When Ag4MgBeSi2Se8 in P-4 is calculated with r²SCAN, the magnetic moment is 0.00 μB/atom.
We ran HSE on SrCaMn₂Bi₂H₂ in P4mm and found that its magnetic moment is 0.00 μB/atom.